[SevenNet-0 (machine-learned potential)] La2YLuO6 (space group No. 6), under uniaxial strain of -3.6% in the [010] direction, other dimensions fixed: strain energy per atom = 12.19 meV per atom, uniaxial stress (tension positive) = -7.109 GPa